When Bi substituting for Ca in CaCuO2 (space group P4/mmm) (1 in 8) is calculated with r²SCAN+D3(BJ)-ATM+SOC, the substitution energy is 5.05 eV. When an ultrathin sheet of C2N2H5Cl (space group Cmc21, No. 36) (3 layers thick) is calculated with r²SCAN+D3(BJ), the calculated smallest direct gap is 3.903 eV. When Cd on the Cu site in PtCuZn3 intermetallic (space group C2/c, No. 15) (1 out of 6) is calculated with DFT (PBEsol), the density of states within about 0.4 eV of the Fermi level is 0.287 states/eV per atom. We ran DFT (PBEsol) on sodium aluminum iodide(100) (space group I-4, No. 82) (7.1 Å thick film) and found that its ionization energy is 6.54 eV. When Sb on the Te site (site 1 of 2) in Pb5SSe2Te2 (space group Fmm2, No. 42) (1 out of 6) is calculated with DFT (r2SCAN), the calculated widest gap near the Fermi level is 0.387 eV and the calculated gap between filled and empty levels is 0.000 eV. We ran r²SCAN+rVV10 on Mo3Se4Te2 (space group Cm) and found that its hole mass (harmonic mean over directions) is 1.073 m_e, its shear modulus (Hill average) is 30.72 GPa, its Young's modulus (Hill average) is 75.08 GPa and its Poisson's ratio (Hill average) is 0.222. We ran BEEF-vdW on Cl on the S site (site 1 of 4) in cesium chromium sulfide (CsCr5S8) (space group C2/m, No. 12) (with 12.5% chlorine) (remark: not the ground state) and found that its net spin moment of the cell is 16 μB and its largest spin moment on one atom is 3.252 μB. We ran hybrid DFT (HSE06) on the (100) surface of CaTi2Ga4 (space group I4/mmm) (6.8 Å film) and found that its work function is 4.50 eV. We ran HSE12s+SOC on a (10-10)-oriented surface of La2Sc intermetallic (space group R32, No. 155) (7.1 Å thick film) and found that its work function is 2.83 eV. When CoNi3Cu2Al6 intermetallic (space group P4mm, No. 99) is calculated with PET-OMat-S (machine-learned potential), the elastic constant C44 is 100.6 GPa and the Poisson's ratio (Hill average) is 0.337. When Y3PdIn2Al3 intermetallic (space group P-62m, No. 189) is calculated with DFT (PBEsol), the elastic constant C33 is 147.8 GPa, the elastic constant C44 is 78.63 GPa, the Poisson's ratio (Hill average) is 0.229, the longitudinal speed of sound in a polycrystal is 5.220 km/s, the transverse speed of sound in a polycrystal is 3.094 km/s and the elastic Debye temperature is 367.7 K. We ran DFT (PBEsol) on In2Al2PAs3 (space group Cmm2) and found that its bulk modulus is 67 GPa.